Simulation summary

MgAg2 [#71], uniaxially strained by -0.75% along [001]
functional: r2SCAN
volume per atom: 17.6 A^3/atom

AgCuAl [C2/m], +3% biaxial strain in the (001) plane
functional: PET-OMAD-S (machine-learned potential)
strain energy Es: 2.933 meV per atom
average of the two in-plane principal stresses (tension taken as positive): 0.199 GPa